First-principles data

[hybrid DFT (HSE06)] Sc5Bi(010) surface [Cmmm, #65], 20.9 Å thick film: theoretical E_gap = 0.00 eV
[hybrid DFT (HSE06)] VMo [Pmmn, #59]: theoretical E_gap = 0.00 eV
[PBEsol+DMFT] BaMnFeP2 [I-4m2, #119]: theoretical E_gap = 0.00 eV
[DSH] ordered Mg0.75Hg0.25Se0.75Te0.25 [Pm, #6]: theoretical E_gap = 2.25 eV
[HSEsol] Al4PAsSb2 [Cm], (010) surface, 8.3 Å film: theoretical E_gap = 1.53 eV
[HSE12] In6Ga2TeSe7 [Cm], sheet, 2 layers: theoretical E_gap = 2.07 eV
[hybrid DFT (HSE06)] TaNbWSi6(010) surface [Fmm2, #42], 8.0 Å thick film: theoretical E_gap = 0.00 eV
[hybrid DFT (HSE06)] CsAlC2O6 [P-1, #2]: theoretical E_gap = 6.42 eV
[hybrid DFT (HSE06)] MoRu2Al, (110) film, about 8 Å thick, with Co for the outermost Ru: theoretical E_gap = 0.00 eV
[DFT (LDA)] ZrNiSi(100) surface [Imm2, #44], 9.8 Å thick film: theoretical E_gap = 0.00 eV
[HISS] Y5CuGa4(110) surface [P4/mmm, #123], 9.8 Å thick film: theoretical E_gap = 0.00 eV
[DFT (LDA)] Ti2Te3 [C2/m], (100) surface, 12.0 Å film: theoretical E_gap = 0.00 eV
[hybrid DFT (HSE06)] BaAgGa3(100) surface [I4mm, #107], 6.7 Å thick film: theoretical E_gap = 0.00 eV
[r2SCAN+rVV10] VNi6Ge6(10-11) surface [P6/mmm, #191], 7.5 Å thick film: theoretical E_gap = 0.00 eV
[hybrid DFT (HSE06)] Rh2Ga2Ge(10-10) surface [P-3m1, #164], 3.6 Å thick film: theoretical E_gap = 0.00 eV
[DFT (r2SCAN)] MnFe2Pt8(100) surface [C2/m, #12], 13.3 Å thick film: theoretical E_gap = 0.00 eV
[AM05] SrCa3Zn(010) surface [Cm, #8], 6.2 Å thick film: theoretical E_gap = 0.00 eV
[rVV10] Mg2NiBr6 [C2/m, #12], free-standing 2D crystal, number of layers: 2: theoretical E_gap = 1.04 eV
[HSE03] monoclinic vanadium ditelluride [C2/m, #12], free-standing 2D crystal, number of layers: 2: theoretical E_gap = 0.00 eV
[hybrid DFT (HSE06)] ilmenite NiTiO3 [R-3], (11-20) surface, 7.5 Å film (remark: not the ground state): theoretical E_gap = 3.52 eV
[BLYP] LaNi2Zn5 [Immm], (010) surface, 10.8 Å film: theoretical E_gap = 0.00 eV
[hybrid DFT (HSE06)] CaPtSiGe2(100) surface [I4mm, #107], 13.1 Å thick film: theoretical E_gap = 0.00 eV
[hybrid DFT (HSE06)] Ca2CrN3(100) surface [P-1, #2], 14.1 Å thick film: theoretical E_gap = 1.85 eV
[hybrid DFT (HSE06)] Mg2CuAl, (0001) film, about 13 Å thick (on the ordered crystal's own axes), with Ca for the outermost Mg: theoretical E_gap = 0.00 eV
[SOGGA] La4CoBi2(100) surface [I4/mmm, #139], 9.9 Å thick film: theoretical E_gap = 0.00 eV
[HISS+SOC] Ta2Re3W2 [Cm, #8]: theoretical E_gap = 0.00 eV
[DFT (PBEsol)] K6O2Se(11-20) surface [P-31m, #162], 6.9 Å thick film: theoretical E_gap = 0.90 eV
[optB88-vdW] Nb4SbSe8 [F-43m, #216]: theoretical E_gap = 0.00 eV
[HISS] Ca2ZnGa6(110) surface [C2/m, #12], 15.1 Å thick film: theoretical E_gap = 0.00 eV
[hybrid DFT (HSE06)] Sc5Bi4Se, (001) surface slab, slab thickness of about 15 Å, surface indexed in the ordered cell: theoretical E_gap = 0.00 eV
[hybrid DFT (HSE06)] Mg4IrRhGe2(11-20) surface [P-6m2, #187], 6.4 Å thick film: theoretical E_gap = 0.00 eV
[DFT (PBEsol)] BaBF5 [Amm2]: theoretical E_gap = 7.16 eV